Calculated properties

r2SCAN run on intermetallic Zr2CuAu (P4mm) finished: L* (CIELAB colour) = 79, CIE a* = 0.00, CIE b* = -4, C*_ab = 4
r2SCAN run on intermetallic MgMn4Rh5 (P4/mmm) finished: N(E_F) = 0.71 per eV per atom
r2SCAN run on TbRh3B2 (terbium rhodium boride) (P6/mmm) finished: L* (CIELAB colour) = 78, CIE a* = 2, CIE b* = 6, C*_ab = 7
r2SCAN+rVV10 run on K6CdTe4 (potassium cadmium telluride) (P6_3mc) finished: K 3p PDOS per atom integrated over occupied states = 6.0, centroid of the occupied K 3p PDOS (E_VBM = 0) = -13.83 eV, Cd 4d PDOS per atom integrated over occupied states = 10, centroid of the occupied Cd 4d PDOS (E_VBM = 0) = -7.84 eV, Te 5s PDOS per atom integrated over occupied states = 1.8, centroid of the occupied Te 5s PDOS (E_VBM = 0) = -9.60 eV